First-principles data

- PdNO2F6 in Cmmm, no. 65: r2SCAN+D3(BJ) ΔE_f -0.94 eV per atom
- ZrSn2 in P6422, no. 181: DFT-LDA (remark: doubtful: it includes the strain energy of another functional's geometry) ΔE_f -0.52 eV per atom
- Ba3WN3 in Cmcm, no. 63: HSE06 hybrid DFT (remark: doubtful: it includes the strain energy of another functional's geometry) ΔE_f -0.74 eV per atom
- Be4CdSnS6 in P2/m: MS-PBEl (remark: doubtful: it includes the strain energy of another functional's geometry) ΔE_f -0.35 eV per atom
- AuZn5 in Cmmm, no. 65: OFR2 ΔE_f -0.06 eV per atom
- Ba3Zn2Ge2 in Immm, no. 71: HSE06 hybrid DFT ΔE_f -0.48 eV per atom
- Sc3RhGaAl2SnGe in Ima2, no. 46: r2SCAN+rVV10 (remark: doubtful: it includes the strain energy of another functional's geometry) ΔE_f -0.84 eV per atom
- Sc3O in P63/mcm, no. 193: SevenNet-0 (machine-learned potential) ΔE_f -1.54 eV per atom